First-principles data

low-cristobalite SiO2(101) with 4.9 single silanol groups per square nanometre, reaction O-H* + Si(nPr)(OMe)3 → O-Si(nPr)(OMe)2* + MeOH (first ligand exchange), 1.63 nm² cell; transition-state theory on HSE06-D3(BJ)//r²SCAN+rVV10 (remark: r2SCAN+rVV10 missed its lab check on barriers; a higher saddle may lie on the way); log10 k (s⁻¹) for barrier crossing from the adsorbed state, 100 °C -0.5; log10 k (s⁻¹) for barrier crossing from the adsorbed state, 200 °C 2.1; log10 k (s⁻¹) for barrier crossing from the adsorbed state, 300 °C 3.9; log10 k (s⁻¹) for barrier crossing from the adsorbed state, 400 °C 5.1
H-covered Si(001)-2×1, with its top two layers of Ge, reaction H* + H* → H2(g) (recombinative desorption; both atoms leave one Ge atom) with both atoms from the first of two neighbouring top atoms that aren't dimerised (GeH-H and GeH-H), 2.36 nm² cell; transition-state theory on r²SCAN+rVV10 (remark: this method missed its lab check on barriers); common logarithm of the reaction rate constant over the barrier (s⁻¹) at T = 400 °C 1.7; common logarithm of the reaction rate constant over the barrier (s⁻¹) at T = 600 °C 4.5; common logarithm of the reaction rate constant over the barrier (s⁻¹) at T = 800 °C 6.2; common logarithm of the reaction rate constant over the barrier (s⁻¹) at T = 1000 °C 7.4
Si(100)-(2×1):Cl with one Cl on each dimer atom, etch step (*Ge)2SiCl2 → the surface without it + SiCl2(g) (SiCl2 leaving; once the site has reacted with 1 Cl2; Ge in place of three of the site's Si neighbours), 1.18 nm² cell; transition-state theory on rev-vdW-DF2//r²SCAN+rVV10 (remark: r2SCAN+rVV10 missed its lab check on barriers; includes the strain of a crowded layer; the products lie above the transition state; the saddle may be that of another motion); log10(k [s⁻¹]) of the activated step at 25 °C 3.5; log10(k [s⁻¹]) of the activated step at 250 °C 8.2; log10(k [s⁻¹]) of the activated step at 600 °C 10.7
otherwise H-covered 4H-SiC(0001), reaction PH2* → PH* + H* (decomposition of an adsorbed fragment; the group's H moves to a surface Si atom that is two bonds from its site) at two neighbouring top atoms (Si-PH2 and bare Si), 0.98 nm² cell; transition-state theory on HSE06-D3(BJ)//r²SCAN+rVV10 (remark: r2SCAN+rVV10 missed its lab check on barriers); common logarithm of the reaction rate constant over the barrier (s⁻¹) at T = 1100 °C 11.6; common logarithm of the reaction rate constant over the barrier (s⁻¹) at T = 1350 °C 11.7; common logarithm of the reaction rate constant over the barrier (s⁻¹) at T = 1600 °C 11.9
β-Si3N4(0001) with 6.0 surface NH2 and 6.0 surface NH species per square nanometre, reaction Hf-N-H* + AlCl3 → Hf-N-AlCl2* + HCl (next cycle's ligand exchange; following N-H* + HfCl4 → N-HfCl3* + HCl and then N-HfCl3* + NH3 → N-HfCl2(NH2)* + HCl and then N-HfCl2(NH2)* + NH3 → N-HfCl(NH2)2* + HCl and then N-HfCl(NH2)2* + NH3 → N-Hf(NH2)3* + HCl; the grafted Hf is bonded to one N and two NH2 of the surface), 1.50 nm² cell; transition-state theory on RPBE//r²SCAN+rVV10 (remark: r2SCAN+rVV10 missed its lab check on barriers; the products lie above the transition state; the saddle may be that of another motion); log10 k (s⁻¹) for barrier crossing from the adsorbed state, 100 °C 2.0; log10 k (s⁻¹) for barrier crossing from the adsorbed state, 200 °C 4.4; log10 k (s⁻¹) for barrier crossing from the adsorbed state, 300 °C 6.0; log10 k (s⁻¹) for barrier crossing from the adsorbed state, 400 °C 7.1